Calculated properties

## SnGeSi$_{10}$ (No. 6)
WC results
remark: doubtful: it includes the strain energy of another functional's geometry
mixing energy relative to GeSi$_5$ and SnSi$_5$ in the P21/m structure: 3.855 meV per atom